First-principles data

LAK on r2SCAN geometries predicts that an In atom (bonded to 5 O; 3.31 Å from the defect) at an O vacancy (charge +2; the missing O was bonded to 2 In and 2 Zn; nearest metals Zn at 2.1 Å, In at 2.2 Å, In at 2.3 Å, Zn at 2.4 Å and Zn at 3.2 Å) in amorphous phase of In-Ga-Zn-O with 5:1:6 cation stoichiometry (remark: such values missed their lab check, which had only other elements; a learned potential made the glass) has a ¹¹⁵In NMR quadrupolar coupling parameter C_Q of -99 MHz.